wurtzite AlN (space group P63mc), Zr on Al's site next to interstitial H, charge -1, spin 1/2, about Cs symmetry, nucleus: Zr with 1 H at 1.85 Å and 5 N at 2.09 to 2.81 Å, part of the defect and with the most spin by DD-PBE0 on HSE06 geometries => net spin on the atom (in its Voronoi cell) 0.517 electrons